Calculated properties

At the r2SCAN meta-GGA level, neutral interstitial O (O_i) in Co8Pt (I4/mmm) (27 atoms per supercell) shows a density of states within about 0.4 eV of the Fermi energy of 0.815 states/eV per atom, a spin polarization around the Fermi energy of -67.40 %, a cell spin magnetic moment of 46.54 Bohr magnetons and a maximum local spin moment of 2.022 Bohr magnetons.

At the HSE06 hybrid DFT level, AgCu3Au4Sn4 (C2/m) (remark: doubtful: it includes the strain energy of another functional's geometry) shows a ΔE_f of -0.08 eV per atom.

At the SOGGA level, neutral interstitial H (H_i) in KAgRuF6 (P312) (27-atom cell, chemical potentials of the pure elements) (remark: doubtful: it includes the strain energy of another functional's geometry) shows an E_form of -0.21 eV.

According to DFT-LDA, CaTa2Ru3 (P4/mmm) has a density of states within about 0.4 eV of the Fermi energy of 0.585 states/eV per atom.

In the lab, MgBi2O6 (P42/mnm) shows an optical gap of 1.61 eV (diffuse reflectance). At the HSE06 hybrid DFT level, MgBi2O6 (P4_2/mnm) shows a calculated widest band gap in the vicinity of the Fermi level of 1.214 eV and a calculated energy gap between occupied and unoccupied states of 1.214 eV.

At the HSE06 hybrid DFT level, a thin (110)-oriented layer of FrTlCl3 (roughly 8 Å in thickness, outermost Cl sites occupied by I) shows a calculated lowest direct band-gap energy E_dir of 1.282 eV.

At the MACE-MPA-0 (machine-learned potential) level, La2BiSn3O6Br3 (Cm) shows a ΔE_f of -2.08 eV per atom.

According to r2SCAN meta-GGA, TaNbW2 (P4mm) has a mass density of 15.79 g/cm^3, a mean nearest-neighbour distance of 2.775 angstrom, a Nb–neighbour distance averaged over the 14 closest atoms of 2.997 angstrom and a Ta–neighbour distance averaged over the 14 closest atoms of 2.998 angstrom.